Simulation summary

Crystal, Symmetry, Case, Functional, Formation energy per atom [eV/atom]
U₄YN₅, "P4/nmm, No. 129", ISPIN = 1, r2SCAN meta-GGA, -1.48
AlPdF₅, "Imma, No. 74", ISPIN = 1, r2SCAN+rVV10, -2.74